Crystal, Case, Method, Remark, Result
a-InZnO (In:Zn = 1:2), "Zn atom (neighbours O at 1.89, 1.93 and 1.97 Å; nearest metal Zn at 2.81 Å; 2.72 Å from the defect) at an O vacancy (charge +2; the missing O was bonded to 1 In and 3 Zn; nearest metals Zn at 2.0 Å, Zn at 2.2 Å, In at 2.4 Å, Zn at 2.7 Å and Zn at 3.3 Å)", LAK ΔSCF on r2SCAN geometries, "not checked against measurements; a learned potential made the glass; includes a lasting rearrangement of the glass; without the cell's charged background, about 0.2 eV higher per unit of positive charge", "EB(Zn 2p) − ⟨EB(Zn 2p, defect-free film)⟩ 0.73 eV"
a-InGaZnO (In:Ga:Zn = 5:1:6), "O atom (bonded to 1 Ga and 3 Zn; 2.69 Å from the defect) at interstitial H (charge +1; as a hydroxyl; nearest metals Zn at 2.4 Å, Zn at 2.5 Å, In at 2.5 Å, Zn at 2.5 Å and Ga at 2.6 Å)", LAK on r2SCAN geometries, such values missed their lab check; a learned potential made the glass, ¹⁷O NMR quadrupolar coupling parameter C_Q -2.68 MHz